Calculated properties

In6GaAs6Sb (P1, #1), As_{i}[0] center, 28-atom supercell, referenced to the pure elements
functional: r2SCAN+D4
remark: doubtful
E_f: 2.59 eV

Ti3V2C5 (C2/m, #12), Va_{V}[0] center, 30-atom supercell, referenced to the pure elements
functional: rev-vdW-DF2
remark: doubtful: it includes the strain energy of another functional's geometry
E_f: 6.73 eV

KMnCl3 (P-1), neutral Cl vacancy (site 1 of 3), 30-atom cell, from the pure elements
functional: PBEsol
E_f: 3.61 eV

ScAs (P63/mmc), neutral As interstitial, 32-atom cell, Sc-rich
functional: PET-OMat-S (machine-learned potential)
E_f: 4.59 eV

Ti4SiN2 (Cmcm, #63), N_{i}[0] center, 42-atom supercell, referenced to the pure elements
functional: HSE06
remark: doubtful: it includes the strain energy of another functional's geometry
E_f: -0.49 eV

Zn3SSe2 (P3m1, #156), V_{Zn}[0] center (site 4 of 6), 36-atom supercell, referenced to the pure elements
functional: r²SCAN
E_f: 4.28 eV

Cd6SnO8 (Fm-3m), neutral O vacancy (6-fold site), 30-atom cell, from the pure elements
functional: r²SCAN
E_f: 3.46 eV

Ba8Bi5Se (I-4, #82), V_{Bi}[0] center (site 2 of 2), 28-atom supercell, referenced to the pure elements
functional: r2SCAN+SOC
remark: doubtful: it includes the strain energy of another functional's geometry
E_f: 2.14 eV